compound, space group, functional, remark, energy relative to the P63/mmc phase [meV/atom]
cubic BaO (barium oxide), "F-43m, No. 216", r²SCAN-L, -, 76.99
RhAl3, Pmmn, WC, doubtful: it includes the strain energy of another functional's geometry, 67.84
beta-yttrium trialuminide, -, HSE, doubtful: it includes the strain energy of another functional's geometry, 2.87
tetragonal AgAlO₂ (silver aluminate), "I-42d, No. 122", HSE, doubtful: it includes the strain energy of another functional's geometry, 40.74
L12 VIr₃, -, TPSS, doubtful: it includes the strain energy of another functional's geometry, 19.37
Ti2CAs, R-3m, RPA@r²SCAN, -, 89.35
c-boron nitride, -, RPA@r²SCAN, -, -12.03
rhombohedral Sc₂GeTe, "R-3m, No. 166", HSE, doubtful: it includes the strain energy of another functional's geometry, 23.41
tetragonal Ti₃Al (trititanium aluminide), "I4/mmm, No. 139", TM, doubtful: it includes the strain energy of another functional's geometry, 31.12
ScSe, P-6m2, SevenNet-0 (machine-learned potential), -, 59.96
monoclinic AuSn, "P2₁/m, No. 11", r²SCAN-L, doubtful: it includes the strain energy of another functional's geometry, 12.05
γ-gallium selenide, "R3m, No. 160", HSE06+D3(BJ), doubtful: it includes the strain energy of another functional's geometry, -0.21